First-principles data

## orthorhombic Ni5Al3 [Cmmm, orthorhombic], Ni self-interstitial (Ni(i)), Ni-Ni dumbbell centred on Ni site, approx. ⟨010⟩ orientation, setting with a shorter than b
PBEsol + dilute-defect thermodynamics results
remark: not checked against measurements
effective formation energy at 300 °C in the stoichiometric crystal: 3.69 eV
Arrhenius formation energy at 300 °C in Al-rich material (0.2 at.% excess Al): 3.86 eV
Arrhenius formation energy at 300 °C in Ni-rich material (0.2 at.% excess Ni): 3.53 eV

## bare ruthenium (0001) substrate, band of the bend of NH bonded to N and two Ru (the higher in wavenumber of 2 such; one mode per cell) at the reacting site after the step N2H4 → NHNH2* + H* (N2H4 dissociates at a bond to H), A_cell = 1.0 nm²
GGA-PBEsol results
remark: such values missed their lab check in r2SCAN+rVV10; the product may have lower forms
harmonic frequency: 1274 cm⁻¹

## gaseous GaMe2(OiPr), name: isopropoxodimethylgallium
ωB97M-V without VV10//ωB97X-D3(BJ) results
remark: not checked against measurements
mean static electronic polarizability ⟨α⟩: 14.4 Å³

## free pair of neutral silicon and rhodium atoms, most stable electronic state found, plus sign indicates excess positive charge on the Rh side
scalar-relativistic r2SCAN results
net electric dipole at a pair distance of 0.2 Å: -0.22 D
net electric dipole at a pair distance of 0.25 Å: -1.32 D
net electric dipole at a pair distance of 0.3 Å: -2.24 D
net electric dipole at a pair distance of 0.35 Å: -2.22 D
net electric dipole at a pair distance of 0.4 Å: -0.25 D
net electric dipole at a pair distance of 0.45 Å: -0.20 D

## Hf0.5Zr0.5O2 (polar orthorhombic Pca2₁) doped with Y on 12.5% of the cation sublattice and charge-balanced by vacancies on 3.12% of O sites, fully relaxed (zero stress), one Hf14Zr14Y4O62 SQS realization, single ferroelectric domain, Voigt axes 1 ∥ long lattice vector and 3 ∥ P counted from fluorite
LDA results
remark: not checked against measurements
piezoelectric tensor component e31: 0.64 C/m²
piezoelectric tensor component e32: -1.03 C/m²
piezoelectric tensor component e15: 0.32 C/m²
piezoelectric tensor component e24: 0.94 C/m²

## formation of the MoCl4⁺/OH⁻ ion pair in electron collisions with free MoCl4(OH) molecules
r2SCAN-D4//ωB97X-D3(BJ) results
remark: not checked against measurements
0 K thermochemical limit for the reaction: 9.65 eV

## the aqueous cleavage of the Si-Si bond of Si(SiH3)2(OH)-SiH3 (a cluster model of silicon) by water (helped by ethylenediamine), 3 further explicit waters, etchant at 1 mol/L, associative path
LC-ωPBE-D3(BJ)/SMD//B3LYP-D4 results
remark: this method missed its lab check; the change with temperature is unreliable
common logarithm of the transition-state theory (TST) rate per bond per second in 1 molar etchant at 80 °C: 4.3

## amorphous In-Ga-Zn oxide (In:Ga:Zn = 5:1:6), O atom (bonded to 1 In, 1 Ga and 2 Zn; 2.64 Å from the defect) at an O vacancy holding two H (charge +2; as one H on metal and a hydroxyl; the missing O was bonded to 1 In, 1 Ga and 1 Zn; nearest metals Zn at 1.7 Å, Ga at 2.0 Å, In at 2.8 Å, Zn at 3.3 Å and Zn at 3.3 Å)
r²SCAN results
remark: not checked against measurements; a learned potential made the glass; without the cell's charged background, about 0.2 eV higher per unit of positive charge; with the core hole its sign may differ
initial-state O 1s core-level binding energy shift relative to the O average in the defect-free film: 0.52 eV
initial-state O 1s core-level shift (CLS) from the same atom's binding energy in the pristine structure: 0.29 eV